First-principles data

ordered InP0.875As0.125 in Cm, #8 | PET-MAD-S 1.6 (machine-learned potential) (remark: without LO-TO splitting) | highest optical phonon frequency at Γ: 326 cm⁻¹